Within PBEsol, CeCuGe (P63/mmc) (+1.6% biaxial strain in the (0001) plane, other dimensions held) is found to have a mean distance to the nearest neighbour of 2.685 Å, a shortest distance from Ce to its first shell of neighbours of 3.128 Å and a longest distance from Ce to its first shell of neighbours of 3.128 Å.

V4Ni (C2/m, monoclinic) (constrained to the V4Rh lattice) was studied in MACE-MPA-0 (machine-learned potential) (remark: without LO-TO splitting), where its highest zone-center phonon frequency equals 232 cm-1.

Within PBEsol, HfTi2V6Mn3 (Immm, orthorhombic) (-3.6% biaxial strain parallel to (001), zero out-of-plane strain) is found to have a lowest optical phonon at the zone centre (negative if imaginary) of 143.2 cm⁻¹.

Ru3Ir (Pmm2, orthorhombic) was studied in OFR2, where its density of states within about 0.2 eV of the Fermi level equals 0.825 states/eV per atom and its energy relative to the P63/mmc structure equals 8.63 meV/atom.

Within PBEsol, Ba3Zn2Sb4 (C2/m, monoclinic) is found to have a formation energy of -0.77 eV/atom.

Within PBEsol, Cs2AsOF5 (I4mm, tetragonal) is found to have a volume of 20.2 Å³/atom.

BeAl2Te2Se2 (P1, triclinic) was studied in r2SCAN, where its static dielectric constant equals 8.7.

Zn2InGa3O8 (R-3m, rhombohedral) was studied in TASK, where its mean electron effective mass equals 0.28 m_e.

Within PBEsol, Be3MgCd2Se6 (C2, monoclinic) is found to have a bulk modulus of 63 GPa.

ThOsH6 (R-3m, rhombohedral) was studied in r2SCAN, where its formation energy equals -0.47 eV/atom.

TaNb2Ga (P4/mmm) was studied in PBEsol, where its density of states within about 0.2 eV of the Fermi level equals 0.529 states/eV per atom, its mean Fermi velocity equals 3.683 10⁵ m/s, its shear modulus (Hill average) equals 84.32 GPa, its Young's modulus (Hill average) equals 219.8 GPa, its elastic constant C11 equals 282.5 GPa and its elastic constant C12 equals 151.2 GPa.

Within PBE0-1/3, In2SiGeO6 (P31m) is found to have a transverse speed of sound in a polycrystal of 3.332 km/s and an elastic Debye temperature of 461.3 K.